Calculated properties

According to DFT-r2SCAN, Ni-substituting Co at the [001] symmetric tilt Σ5 (210) grain boundary in CsCl-type NiAl (most stable site, one solute atom per 0.73 nm²) has a shortest Co-Al distance from the solute of 2.47 Å, a shortest Co-Ni distance from the solute of 2.71 Å, a Bader charge of the Co solute of -1.71 e, a μ_Hirshfeld(Co solute) of 1.06 Bohr magnetons and a Voronoi polyhedral volume of the Co solute atom of 11.8 Å3.